Relaxed structures from a DFT study of the etch step (*Ge)2(*GeH)Si(OH) + HCl(g) → (*Ge)2SiCl(OH) + *GeH2 (HCl breaking the Si-Ge dimer bond) on Si0.5Ge0.5(100), with OH on each dimer's Si and H on its Ge, on alternate sides of the row

They can include metastable forms, forms that only their symmetry keeps from distorting, and reference structures, such as a clean host or a free molecule. Many lattices were held, and may come from another functional. Learned potentials proposed many of the starting structures, and made any amorphous part.

A slab (1 Cl, 28 Ge, 25 H, 4 O and 28 Si atoms), relaxed in r2SCAN+rVV10 with the first 32 atoms held:
86
Lattice="11.0667 0 0 0 11.0667 0 0 0 25" pbc="T T F"
H 3.598 0.842 6.015
H 9.121 0.841 6.005
H 4.704 1.916 6.021
H 10.257 1.954 6.036
H 0.807 3.582 6.037
H 6.372 3.599 6.016
H 1.93 4.685 6.029
H 7.483 4.721 6.046
H 9.133 6.326 6.044
H 3.584 6.371 6
H 4.724 7.489 6.036
H 10.237 7.505 6.044
H 0.831 9.102 6.049
H 6.342 9.119 6.042
H 1.928 10.234 6.016
H 7.467 10.225 6.018
Ge 2.767 0 6.959
Ge 8.3 0 6.959
Si 0 2.767 6.959
Ge 5.533 2.767 6.959
Ge 2.767 5.533 6.959
Si 8.3 5.533 6.959
Si 0 8.3 6.959
Si 5.533 8.3 6.959
Si 1.383 1.383 8.343
Ge 6.917 1.383 8.343
Si 4.15 4.15 8.343
Ge 9.683 4.15 8.343
Si 1.383 6.917 8.343
Si 6.917 6.917 8.343
Ge 4.15 9.683 8.343
Ge 9.683 9.683 8.343
Si 2.723 2.81 9.674
Si 0.052 5.515 9.705
Ge 5.538 5.526 9.728
Ge 2.755 8.275 9.746
Si 8.256 8.303 9.688
Si 5.546 11.052 9.72
Ge 0.001 0.042 9.765
Ge 8.333 2.739 9.793
Ge 4.116 1.394 10.998
Ge 9.662 6.901 10.993
Si 1.366 4.129 11.133
Si 6.935 4.157 11.077
Si 1.4 9.699 11.067
Si 9.721 1.397 11.233
Ge 4.162 6.911 11.226
Ge 6.904 9.669 11.17
Ge 5.533 2.778 12.401
Si 8.277 5.542 12.369
Ge 11.056 8.32 12.382
Si 2.771 11.053 12.367
Si 0.038 2.767 12.575
Ge 2.731 5.48 12.627
Si 5.535 8.304 12.638
Ge 8.339 11.063 12.638
Si 1.461 1.299 13.819
Si 6.979 6.843 13.844
Si 4.091 9.771 13.839
Ge 9.644 4.238 13.859
Ge 1.295 6.976 13.948
Si 9.758 9.603 13.923
Ge 6.838 1.425 13.962
Ge 4.22 4.085 13.996
Si 0.496 10.596 15.047
Ge 8.785 7.773 15.129
Ge 2.269 8.883 15.129
Si 5.017 0.419 15.152
Ge 3.269 2.152 15.17
Ge 7.789 3.325 15.174
Si 6.082 5.085 15.154
Si 10.533 6.05 15.16
H 2.812 2.475 16.615
H 8.201 3.009 16.631
H 8.358 8.143 16.559
H 2.653 8.566 16.594
O 0.004 11.055 16.597
O 5.823 5.478 16.743
O 11.005 5.643 16.694
O 5.374 10.977 16.679
H 5.302 6.265 16.929
H 6.295 11.057 16.968
H 0.645 0.473 17.129
H 9.539 0.009 17.283
H 10.325 5.318 17.292
Cl 8.407 0.053 17.968

A slab (1 Cl, 28 Ge, 25 H, 4 O and 28 Si atoms), relaxed in r2SCAN+rVV10 with the first 32 atoms held:
86
Lattice="11.0667 0 0 0 11.0667 0 0 0 25" pbc="T T F"
H 3.598 0.842 6.015
H 9.121 0.841 6.005
H 4.704 1.916 6.021
H 10.257 1.954 6.036
H 0.807 3.582 6.037
H 6.372 3.599 6.016
H 1.93 4.685 6.029
H 7.483 4.721 6.046
H 9.133 6.326 6.044
H 3.584 6.371 6
H 4.724 7.489 6.036
H 10.237 7.505 6.044
H 0.831 9.102 6.049
H 6.342 9.119 6.042
H 1.928 10.234 6.016
H 7.467 10.225 6.018
Ge 2.767 0 6.959
Ge 8.3 0 6.959
Si 0 2.767 6.959
Ge 5.533 2.767 6.959
Ge 2.767 5.533 6.959
Si 8.3 5.533 6.959
Si 0 8.3 6.959
Si 5.533 8.3 6.959
Si 1.383 1.383 8.343
Ge 6.917 1.383 8.343
Si 4.15 4.15 8.343
Ge 9.683 4.15 8.343
Si 1.383 6.917 8.343
Si 6.917 6.917 8.343
Ge 4.15 9.683 8.343
Ge 9.683 9.683 8.343
Si 2.724 2.808 9.675
Si 0.056 5.512 9.708
Ge 5.553 5.521 9.724
Ge 2.733 8.282 9.748
Si 8.253 8.304 9.691
Si 5.548 11.048 9.72
Ge 0.008 0.025 9.762
Ge 8.326 2.762 9.791
Ge 4.116 1.387 10.996
Ge 9.663 6.899 10.995
Si 1.37 4.125 11.136
Si 6.958 4.188 11.117
Si 1.369 9.675 11.11
Si 9.724 1.404 11.182
Ge 4.155 6.907 11.18
Ge 6.905 9.668 11.177
Ge 5.542 2.778 12.389
Si 8.32 5.582 12.438
Si 2.769 11.04 12.368
Si 0.038 2.734 12.546
Ge 10.998 8.292 12.45
Ge 8.359 0.037 12.598
Ge 2.751 5.491 12.601
Si 5.504 8.278 12.604
Si 1.457 1.282 13.815
Si 4.093 9.752 13.831
Ge 6.84 1.421 13.945
Ge 9.652 4.174 13.864
Si 6.945 6.871 13.866
Si 9.745 9.678 13.94
Ge 4.227 4.086 13.972
Ge 1.329 6.98 13.951
Si 4.998 0.433 15.119
Ge 3.276 2.152 15.13
Ge 2.275 8.889 15.144
Si 0.503 10.61 15.104
Ge 7.77 3.312 15.182
Si 6.063 5.099 15.155
Si 0.104 5.402 15.234
Ge 8.067 8.528 15.192
H 6.971 9.615 15.322
O 1.281 4.399 15.811
H 1.024 3.757 16.482
H 2.895 2.4 16.613
H 8.185 2.972 16.633
H 8.406 8.144 16.626
H 2.671 8.557 16.602
O 0.046 11.053 16.639
O 5.253 0.091 16.723
O 5.713 5.672 16.671
Cl 10.194 6.119 16.917
H 5.908 10.475 16.908
H 0.755 0.125 17.275
H 5.274 5.069 17.278

A slab (1 Cl, 28 Ge, 25 H, 4 O and 28 Si atoms), relaxed in r2SCAN+rVV10 with the first 32 atoms held:
86
Lattice="11.0667 0 0 0 11.0667 0 0 0 25" pbc="T T F"
H 3.598 0.842 6.015
H 9.121 0.841 6.005
H 4.704 1.916 6.021
H 10.257 1.954 6.036
H 0.807 3.582 6.037
H 6.372 3.599 6.016
H 1.93 4.685 6.029
H 7.483 4.721 6.046
H 9.133 6.326 6.044
H 3.584 6.371 6
H 4.724 7.489 6.036
H 10.237 7.505 6.044
H 0.831 9.102 6.049
H 6.342 9.119 6.042
H 1.928 10.234 6.016
H 7.467 10.225 6.018
Ge 2.767 0 6.959
Ge 8.3 0 6.959
Si 0 2.767 6.959
Ge 5.533 2.767 6.959
Ge 2.767 5.533 6.959
Si 8.3 5.533 6.959
Si 0 8.3 6.959
Si 5.533 8.3 6.959
Si 1.383 1.383 8.343
Ge 6.917 1.383 8.343
Si 4.15 4.15 8.343
Ge 9.683 4.15 8.343
Si 1.383 6.917 8.343
Si 6.917 6.917 8.343
Ge 4.15 9.683 8.343
Ge 9.683 9.683 8.343
Si 2.721 2.81 9.675
Si 0.052 5.515 9.707
Ge 5.537 5.529 9.727
Ge 2.754 8.277 9.745
Si 8.256 8.302 9.689
Si 5.545 11.053 9.72
Ge 0.002 0.042 9.765
Ge 8.335 2.738 9.792
Ge 4.113 1.392 10.999
Ge 9.665 6.904 10.996
Si 1.364 4.127 11.136
Si 6.936 4.157 11.072
Si 1.401 9.701 11.069
Si 9.72 1.396 11.233
Ge 4.159 6.913 11.223
Ge 6.906 9.67 11.169
Ge 5.533 2.779 12.392
Si 8.281 5.536 12.368
Ge 11.056 8.327 12.386
Si 2.767 11.056 12.375
Si 0.039 2.759 12.58
Ge 2.728 5.484 12.622
Si 5.533 8.307 12.634
Ge 8.34 11.062 12.641
Si 1.455 1.293 13.834
Si 6.962 6.829 13.835
Si 4.085 9.762 13.843
Ge 9.634 4.219 13.866
Ge 1.292 6.973 13.947
Si 9.782 9.629 13.932
Ge 6.83 1.426 13.953
Ge 4.216 4.084 13.982
Si 4.997 0.427 15.132
Ge 8.795 7.763 15.068
Ge 2.263 8.877 15.134
Si 0.509 10.618 15.11
Ge 3.259 2.169 15.167
Ge 7.778 3.314 15.184
Si 6.071 5.075 15.153
Si 10.53 6.019 15.156
H 8.342 8.121 16.525
O 0.172 0.121 16.625
H 2.831 2.5 16.614
H 8.186 2.98 16.636
H 2.679 8.533 16.587
O 5.367 10.911 16.643
O 5.79 5.48 16.737
O 10.84 5.502 16.693
H 5.182 6.207 16.902
H 5.728 0.475 17.274
H 11.044 6.182 17.348
H 11.03 10.524 17.295
H 9.513 8.277 17.57
Cl 10.538 8.41 18.382

A slab (1 Cl, 28 Ge, 25 H, 4 O and 28 Si atoms), relaxed in r2SCAN+rVV10 with the first 32 atoms held:
86
Lattice="11.0667 0 0 0 11.0667 0 0 0 25" pbc="T T F"
H 3.598 0.842 6.015
H 9.121 0.841 6.005
H 4.704 1.916 6.021
H 10.257 1.954 6.036
H 0.807 3.582 6.037
H 6.372 3.599 6.016
H 1.93 4.685 6.029
H 7.483 4.721 6.046
H 9.133 6.326 6.044
H 3.584 6.371 6
H 4.724 7.489 6.036
H 10.237 7.505 6.044
H 0.831 9.102 6.049
H 6.342 9.119 6.042
H 1.928 10.234 6.016
H 7.467 10.225 6.018
Ge 2.767 0 6.959
Ge 8.3 0 6.959
Si 0 2.767 6.959
Ge 5.533 2.767 6.959
Ge 2.767 5.533 6.959
Si 8.3 5.533 6.959
Si 0 8.3 6.959
Si 5.533 8.3 6.959
Si 1.383 1.383 8.343
Ge 6.917 1.383 8.343
Si 4.15 4.15 8.343
Ge 9.683 4.15 8.343
Si 1.383 6.917 8.343
Si 6.917 6.917 8.343
Ge 4.15 9.683 8.343
Ge 9.683 9.683 8.343
Si 2.721 2.81 9.675
Si 0.052 5.515 9.706
Ge 5.537 5.529 9.727
Ge 2.753 8.278 9.745
Si 8.256 8.302 9.69
Si 5.545 11.052 9.719
Ge 0.001 0.043 9.765
Ge 8.334 2.74 9.791
Ge 4.114 1.392 10.996
Ge 9.665 6.904 10.997
Si 1.365 4.129 11.134
Si 6.937 4.159 11.073
Si 1.401 9.701 11.069
Si 9.719 1.399 11.232
Ge 4.16 6.915 11.223
Ge 6.907 9.671 11.169
Ge 5.534 2.778 12.39
Si 8.282 5.538 12.371
Ge 11.056 8.327 12.386
Si 2.768 11.058 12.372
Si 0.039 2.763 12.579
Ge 2.728 5.486 12.621
Si 5.533 8.309 12.634
Ge 8.341 11.065 12.64
Si 1.456 1.297 13.83
Si 6.964 6.834 13.837
Si 4.084 9.764 13.842
Ge 9.636 4.222 13.868
Ge 1.293 6.975 13.948
Si 9.781 9.63 13.931
Ge 6.831 1.427 13.953
Ge 4.217 4.085 13.977
Si 4.997 0.429 15.131
Si 6.07 5.077 15.148
Ge 8.796 7.769 15.076
Ge 2.26 8.882 15.133
Si 0.507 10.625 15.106
Ge 3.259 2.172 15.165
Ge 7.777 3.318 15.182
Si 10.532 6.021 15.16
H 8.337 8.144 16.526
O 0.166 0.133 16.619
H 2.83 2.506 16.611
H 8.176 2.985 16.637
H 2.679 8.537 16.585
O 5.369 10.912 16.641
O 5.78 5.478 16.733
O 10.849 5.49 16.691
H 5.209 6.235 16.894
H 5.725 0.477 17.273
H 0.021 6.16 17.343
H 11.045 10.537 17.296
H 9.556 8.294 17.576
Cl 10.603 8.412 18.356
